Calculated properties

HSE06 on r2SCAN geometries predicts that an O atom (bonded to 3 In and 1 Ga at 1.90 to 2.56 Å) in InGaZnO4 in the amorphous state (defect-free, melt-quenched sample 5) (remark: such values missed their lab check; a learned potential made the glass) has a C_Q(¹⁷O) of -2.25 MHz.